{"compound": "monoclinic ZrO₂", "space_group": "P2₁/c", "system": "(Cl(O)–Ca(Zr)) defect complex, minimum-energy configuration at every charge state", "method": "HSE06 hybrid DFT", "remark": "not checked against measurements", "E_f(strained) − E_f(unstrained) for q = -1 at EF = E_VBM, hydrostatic ΔV/V0 = -1.5% [meV]": 198, "E_f(strained) − E_f(unstrained) for q = -1 at EF = E_VBM, hydrostatic ΔV/V0 = +1.5% [meV]": -219, "change in defect formation energy at -2% biaxial strain in the (001) plane for charge state -1, with the Fermi level at the VBM [meV]": 944, "change in defect formation energy at +2% biaxial strain in the (001) plane for charge state -1, with the Fermi level at the VBM [meV]": -794, "change in defect formation energy at -1% strain under uniaxial stress along [100], charge state -1, Fermi level at the VBM [meV]": 87, "change in defect formation energy at +1% strain under uniaxial stress along [100], charge state -1, Fermi level at the VBM [meV]": -98}
{"compound": "Hf1 O4 Zr1", "space_group": "Pc", "system": "(Y(Zr)–W(Hf)) defect complex, ordered alloy, lowest-energy configuration for each charge state", "method": "HSE06 hybrid DFT", "remark": "the supercell may bias an open shell's anisotropy; not checked against measurements", "E_f(strained) − E_f(unstrained) for q = -1 at EF = E_VBM, hydrostatic ΔV/V0 = -1.5% [meV]": 86, "E_f(strained) − E_f(unstrained) for q = -1 at EF = E_VBM, hydrostatic ΔV/V0 = +1.5% [meV]": -75, "change in defect formation energy at -2% biaxial strain in the (001) plane for charge state -1, with the Fermi level at the VBM [meV]": 111, "change in defect formation energy at +2% biaxial strain in the (001) plane for charge state -1, with the Fermi level at the VBM [meV]": -93, "change in defect formation energy at -1% strain under uniaxial stress along [100], charge state -1, Fermi level at the VBM [meV]": -16, "change in defect formation energy at +1% strain under uniaxial stress along [100], charge state -1, Fermi level at the VBM [meV]": 14}
{"compound": "Ga1 Sb1", "system": "point defect Ga(Sb), minimum-energy configuration at every charge state", "method": "HSE06 hybrid DFT", "remark": "not checked against measurements", "E_f(strained) − E_f(unstrained) for q = -1 at EF = E_VBM, hydrostatic ΔV/V0 = -1.5% [meV]": -42, "E_f(strained) − E_f(unstrained) for q = -1 at EF = E_VBM, hydrostatic ΔV/V0 = +1.5% [meV]": 36, "ΔEf at -2% biaxial strain in the (001) plane, lowest-energy defect orientation, q = -1, EF = E_VBM [meV]": -218, "ΔEf at +2% biaxial strain in the (001) plane, lowest-energy defect orientation, q = -1, EF = E_VBM [meV]": -152, "ΔE_form (-1% strain, uniaxial stress ∥ [110], q = -1, EF at VBM, most stable orientation) [meV]": -118, "ΔE_form (+1% strain, uniaxial stress ∥ [110], q = -1, EF at VBM, most stable orientation) [meV]": -39}
{"compound": "wurtzite GaN", "space_group": "P63mc", "system": "Li on Ga's site next to P on N's site, in its lowest form at each charge", "method": "HSE06 hybrid DFT", "remark": "not checked against measurements", "E_f(strained) − E_f(unstrained) for q = -2 at EF = E_VBM, hydrostatic ΔV/V0 = -1.5% [meV]": 256, "E_f(strained) − E_f(unstrained) for q = -2 at EF = E_VBM, hydrostatic ΔV/V0 = +1.5% [meV]": -260, "change in defect formation energy at -2% biaxial strain in the (001) plane for charge state -2, with the Fermi level at the VBM [meV]": 399, "change in defect formation energy at +2% biaxial strain in the (001) plane for charge state -2, with the Fermi level at the VBM [meV]": -765, "change in defect formation energy at -1% strain under uniaxial stress along [100], charge state -2, Fermi level at the VBM [meV]": -3, "change in defect formation energy at +1% strain under uniaxial stress along [100], charge state -2, Fermi level at the VBM [meV]": -154}
{"compound": "monoclinic HfO₂", "space_group": "P2₁/c", "system": "(Sn(Hf)–S(O)) defect complex, minimum-energy configuration at every charge state", "method": "HSE06 hybrid DFT", "remark": "not checked against measurements", "E_f(strained) − E_f(unstrained) for q = -2 at EF = E_VBM, hydrostatic ΔV/V0 = -1.5% [meV]": 346, "E_f(strained) − E_f(unstrained) for q = -2 at EF = E_VBM, hydrostatic ΔV/V0 = +1.5% [meV]": -342, "change in defect formation energy at -2% biaxial strain in the (001) plane for charge state -2, with the Fermi level at the VBM [meV]": 1115, "change in defect formation energy at +2% biaxial strain in the (001) plane for charge state -2, with the Fermi level at the VBM [meV]": -1071, "change in defect formation energy at -1% strain under uniaxial stress along [100], charge state -2, Fermi level at the VBM [meV]": 151, "change in defect formation energy at +1% strain under uniaxial stress along [100], charge state -2, Fermi level at the VBM [meV]": -167}
{"compound": "Si2N2O", "space_group": "Cmc21", "system": "vanadium (V, which isn't a vacancy) on Si's site, in its lowest form at each charge", "method": "HSE06 hybrid DFT", "remark": "not checked against measurements", "E_f(strained) − E_f(unstrained) for q = +1 at EF = E_VBM, hydrostatic ΔV/V0 = -1.5% [meV]": 27, "E_f(strained) − E_f(unstrained) for q = +1 at EF = E_VBM, hydrostatic ΔV/V0 = +1.5% [meV]": -43, "change in defect formation energy at -2% biaxial strain in the (001) plane for charge state +1, with the Fermi level at the VBM [meV]": 14, "change in defect formation energy at +2% biaxial strain in the (001) plane for charge state +1, with the Fermi level at the VBM [meV]": -154, "change in defect formation energy at -1% strain under uniaxial stress along [100], charge state +1, Fermi level at the VBM [meV]": 12, "change in defect formation energy at +1% strain under uniaxial stress along [100], charge state +1, Fermi level at the VBM [meV]": -16}
{"compound": "zircon (ZrSiO₄)", "system": "(V(Si)–F(O)) defect complex, minimum-energy configuration at every charge state", "method": "HSE06 hybrid DFT", "remark": "the supercell may bias an open shell's anisotropy; not checked against measurements", "ΔEf (q = 0) at a hydrostatic volume change ΔV/V0 = -1.5% [meV]": 60, "ΔEf (q = 0) at a hydrostatic volume change ΔV/V0 = +1.5% [meV]": -86, "change in defect formation energy at -2% biaxial strain in the (001) plane for charge state 0 [meV]": 84, "change in defect formation energy at +2% biaxial strain in the (001) plane for charge state 0 [meV]": -212, "formation energy at -1% strain under [100] uniaxial stress relative to the unstrained crystal, charge state 0, energetically most favourable orientation [meV]": -12, "formation energy at +1% strain under [100] uniaxial stress relative to the unstrained crystal, charge state 0, energetically most favourable orientation [meV]": -89}
{"compound": "CuAu-I ordered InGaAs₂", "space_group": "P4̄m2", "system": "(V(In)–S(As)) defect complex, ordered alloy, lowest-energy configuration for each charge state", "method": "HSE06 hybrid DFT", "remark": "not checked against measurements", "E_f(strained) − E_f(unstrained) for q = -2 at EF = E_VBM, hydrostatic ΔV/V0 = -1.5% [meV]": -174, "E_f(strained) − E_f(unstrained) for q = -2 at EF = E_VBM, hydrostatic ΔV/V0 = +1.5% [meV]": 153, "change in defect formation energy at -2% biaxial strain in the (001) plane for charge state -2, with the Fermi level at the VBM [meV]": -482, "change in defect formation energy at +2% biaxial strain in the (001) plane for charge state -2, with the Fermi level at the VBM [meV]": 308, "change in defect formation energy at -1% strain under uniaxial stress along [100] of the tetragonal cell for charge state -2, most favorable orientation, Fermi level at the VBM [meV]": -191, "change in defect formation energy at +1% strain under uniaxial stress along [100] of the tetragonal cell for charge state -2, most favorable orientation, Fermi level at the VBM [meV]": 25}
{"compound": "4H-SiC", "space_group": "P63mc", "system": "Sc on Si's site next to interstitial O, in its lowest form at each charge", "method": "HSE06 hybrid DFT", "remark": "the spin is unsure; not checked against measurements", "E_f(strained) − E_f(unstrained) for q = +1 at EF = E_VBM, hydrostatic ΔV/V0 = -1.5% [meV]": 389, "E_f(strained) − E_f(unstrained) for q = +1 at EF = E_VBM, hydrostatic ΔV/V0 = +1.5% [meV]": -379, "change in defect formation energy at -2% biaxial strain in the (001) plane for charge state +1, with the Fermi level at the VBM [meV]": 1408, "change in defect formation energy at +2% biaxial strain in the (001) plane for charge state +1, with the Fermi level at the VBM [meV]": -1195, "ΔE_form (-1% strain, uniaxial stress ∥ [100], q = +1, EF at VBM, most stable orientation) [meV]": 223, "ΔE_form (+1% strain, uniaxial stress ∥ [100], q = +1, EF at VBM, most stable orientation) [meV]": -278}
{"compound": "zinc-blende ZnSe", "space_group": "F-43m", "system": "Cl on Se's site next to N on Se's site, in its lowest form at each charge", "method": "HSE06 hybrid DFT", "remark": "not checked against measurements", "ΔEf (q = 0) at a hydrostatic volume change ΔV/V0 = -1.5% [meV]": -147, "ΔEf (q = 0) at a hydrostatic volume change ΔV/V0 = +1.5% [meV]": 137, "change in defect formation energy at -2% biaxial strain in the (001) plane, most favorable orientation, charge state 0 [meV]": -192, "change in defect formation energy at +2% biaxial strain in the (001) plane, most favorable orientation, charge state 0 [meV]": 111, "formation energy at -1% strain under [110] uniaxial stress relative to the unstrained crystal, charge state 0, energetically most favourable orientation [meV]": -53, "formation energy at +1% strain under [110] uniaxial stress relative to the unstrained crystal, charge state 0, energetically most favourable orientation [meV]": 11}
{"compound": "Mg1 O1", "system": "vanadium substituting for magnesium, minimum-energy configuration at every charge state", "method": "HSE06 hybrid DFT", "remark": "the supercell may bias an open shell's anisotropy; not checked against measurements", "E_f(strained) − E_f(unstrained) for q = +1 at EF = E_VBM, hydrostatic ΔV/V0 = -1.5% [meV]": 6, "E_f(strained) − E_f(unstrained) for q = +1 at EF = E_VBM, hydrostatic ΔV/V0 = +1.5% [meV]": -4, "ΔEf at -2% biaxial strain in the (001) plane, lowest-energy defect orientation, q = +1, EF = E_VBM [meV]": 46, "ΔEf at +2% biaxial strain in the (001) plane, lowest-energy defect orientation, q = +1, EF = E_VBM [meV]": 14, "ΔE_form (-1% strain, uniaxial stress ∥ [110], q = +1, EF at VBM, most stable orientation) [meV]": 34, "ΔE_form (+1% strain, uniaxial stress ∥ [110], q = +1, EF at VBM, most stable orientation) [meV]": 43}
{"compound": "diamond cubic Si", "space_group": "Fd-3m", "system": "Pt on Si's site next to interstitial Li, in its lowest form at each charge", "method": "HSE06 hybrid DFT", "remark": "the spin is unsure", "E_f(strained) − E_f(unstrained) for q = -1 at EF = E_VBM, hydrostatic ΔV/V0 = -1.5% [meV]": 42, "E_f(strained) − E_f(unstrained) for q = -1 at EF = E_VBM, hydrostatic ΔV/V0 = +1.5% [meV]": -42, "ΔE_form (-1% strain, uniaxial stress ∥ [110], q = -1, EF at VBM, most stable orientation) [meV]": -85, "ΔE_form (+1% strain, uniaxial stress ∥ [110], q = -1, EF at VBM, most stable orientation) [meV]": -118}
{"compound": "Ge", "system": "(Sb(Ge)–Al(Ge)) defect complex, minimum-energy configuration at every charge state", "method": "HSE06 hybrid DFT", "ΔEf (q = 0) at a hydrostatic volume change ΔV/V0 = -1.5% [meV]": 91, "ΔEf (q = 0) at a hydrostatic volume change ΔV/V0 = +1.5% [meV]": -88, "change in defect formation energy at -2% biaxial strain in the (001) plane, most favorable orientation, charge state 0 [meV]": 156, "change in defect formation energy at +2% biaxial strain in the (001) plane, most favorable orientation, charge state 0 [meV]": -155, "formation energy at -1% strain under [110] uniaxial stress relative to the unstrained crystal, charge state 0, energetically most favourable orientation [meV]": 36, "formation energy at +1% strain under [110] uniaxial stress relative to the unstrained crystal, charge state 0, energetically most favourable orientation [meV]": -40}
{"compound": "β-Si₃N₄", "system": "(Oᵢ–Hf(Si)) defect complex, minimum-energy configuration at every charge state", "method": "HSE06 hybrid DFT", "remark": "not checked against measurements", "ΔEf (q = 0) at a hydrostatic volume change ΔV/V0 = -1.5% [meV]": 343, "ΔEf (q = 0) at a hydrostatic volume change ΔV/V0 = +1.5% [meV]": -338, "change in defect formation energy at -2% biaxial strain in the (001) plane for charge state 0 [meV]": 518, "change in defect formation energy at +2% biaxial strain in the (001) plane for charge state 0 [meV]": -573, "formation energy at -1% strain under [100] uniaxial stress relative to the unstrained crystal, charge state 0, energetically most favourable orientation [meV]": 36, "formation energy at +1% strain under [100] uniaxial stress relative to the unstrained crystal, charge state 0, energetically most favourable orientation [meV]": -116}
{"compound": "As1 Ga1", "system": "(Sn(Ga)–S(As)) defect complex, minimum-energy configuration at every charge state", "method": "HSE06 hybrid DFT", "ΔEf (q = 0) at a hydrostatic volume change ΔV/V0 = -1.5% [meV]": 73, "ΔEf (q = 0) at a hydrostatic volume change ΔV/V0 = +1.5% [meV]": -75, "change in defect formation energy at -2% biaxial strain in the (001) plane, most favorable orientation, charge state 0 [meV]": 82, "change in defect formation energy at +2% biaxial strain in the (001) plane, most favorable orientation, charge state 0 [meV]": -140, "formation energy at -1% strain under [110] uniaxial stress relative to the unstrained crystal, charge state 0, energetically most favourable orientation [meV]": -15, "formation energy at +1% strain under [110] uniaxial stress relative to the unstrained crystal, charge state 0, energetically most favourable orientation [meV]": -73}
{"compound": "cubic Y₂O₃", "system": "(Zr(Y)–Ca(Y)) defect complex, minimum-energy configuration at every charge state", "method": "HSE06 hybrid DFT", "remark": "the supercell may bias an open shell's anisotropy; not checked against measurements", "E_f(strained) − E_f(unstrained) for q = +1 at EF = E_VBM, hydrostatic ΔV/V0 = -1.5% [meV]": -57, "E_f(strained) − E_f(unstrained) for q = +1 at EF = E_VBM, hydrostatic ΔV/V0 = +1.5% [meV]": 51, "ΔEf at -2% biaxial strain in the (001) plane, lowest-energy defect orientation, q = +1, EF = E_VBM [meV]": -98, "ΔEf at +2% biaxial strain in the (001) plane, lowest-energy defect orientation, q = +1, EF = E_VBM [meV]": 46, "ΔE_form (-1% strain, uniaxial stress ∥ [110], q = +1, EF at VBM, most stable orientation) [meV]": -39, "ΔE_form (+1% strain, uniaxial stress ∥ [110], q = +1, EF at VBM, most stable orientation) [meV]": 3}